First-principles data

otherwise H-covered Si(001)-(2×1) with an in-plane strain of +3.0%, reaction Cl* + H* → HCl(g) (recombinative desorption) at neighbouring atoms of two dimers in one row (Si-Cl and Si-H), lateral cell area of 2.51 nm² by transition-state theory on RPBE//r2SCAN+rVV10 (remark: r2SCAN+rVV10 missed its lab check on barriers; the products lie above the transition state) => log10 of the rate constant in s⁻¹ at 400 °C -5.9, log10 of the rate constant in s⁻¹ at 600 °C -1.4, log10 of the rate constant in s⁻¹ at 800 °C 1.5, log10 of the rate constant in s⁻¹ at 1000 °C 3.5